Calculations on CuSi2W [No. 123] with r2SCAN yield a calculated energy band gap of 0.00 eV.